Compound, Symmetry, Theory, Total (electronic + ionic) dielectric constant
BaMo(BO3)2, P-1, r²SCAN+U and HSE06, 11.5